Within PBEsol, the Y-Mg-Al compound YMgAl (P-62m) is found to have a formation energy from the elements of -0.33 eV per atom.

Tl2ZnGeTe4 (I-42m) was studied in a fit to the RPA's screening (on r2SCAN's bands), where its range-separation parameter μ equals 1.17 Å⁻¹.